DFT results

crystal, space group, system, functional, remark, electron affinity [eV], lab value
indium gallium phosphide (In2Ga3P5), "R3m, no. 160", "(11-20)-oriented surface, film 4.0 angstroms in thickness", DFT-LDA, -, 3.86, -
magnesium mercury zinc sulfide (MgHgZnS3), "P3m1, no. 156", "(11-20)-oriented surface, film 7.9 angstroms in thickness", GGA-PBE, -, 3.92, -
BiSb3Te6, "Pm, no. 6", "two-dimensional structure, 1-layer", PBEsol+D3(BJ), -, 4.31, -
Pb3Se2Te, I4/mmm, "(110) surface, 6.2 Å film", PBE0@PBE, -, 2.84, -
fluorite cadmium(II) fluoride(1 1 1) slab, "Fm-3m, no. 225", film 6.2 angstroms in thickness, WC, -, 5.00, "CdF2 (fluorite, Fm-3m): electron affinity 4 eV (single crystal, photoemission yield)"
GeBi2Te4, R3m, "sheet, 2 layers", r2SCAN+rVV10, doubtful, 4.17, -
SeTeZn2(11-20) slab, "P3m1, no. 156", film 8.3 angstroms in thickness, HSEsol, -, 3.27, -
greenockite (cadmium sulphide), -, "(11-20)-oriented surface, film 8.4 angstroms in thickness", DFT-LDA, -, 4.34, CdS (P63mc): electron affinity 4.5 eV (n-type)
tungsten molybdenum oxide (WMoO6), "Pm, no. 6", "two-dimensional structure, 1-layer", HSE06@PBE, doubtful, 6.56, -
Bi2Se3, Pnma, "(100) surface, 17.5 Å film", r2SCAN+rVV10, -, 4.28, -
AlAs2Ga3P2(11-20) slab, "R3m, no. 160", film 9.8 angstroms in thickness, HSE06+D3(BJ), -, 4.19, -
InGa2As3, Imm2, "(100) surface, 4.1 Å film", HSE06@PBE, -, 3.36, -
indium gallium oxide (InGaO3), "R-3, no. 148", "(0001)-oriented surface, film 9.5 angstroms in thickness", GGA-PBE, -, 4.59, -
yttrium scandium indium nitride (YSc2InN4), "I-4m2, no. 119", "(1 0 0)-oriented surface, film 6.9 angstroms in thickness", revTPSS, -, 2.66, -
silver tantalate(11-20) slab, "R-3c, no. 167", film 5.5 angstroms in thickness, PBE0@PBE, -, 2.60, -
BiSbI6, P312, "sheet, 1 layer", PBE0@PBE, -, 3.38, -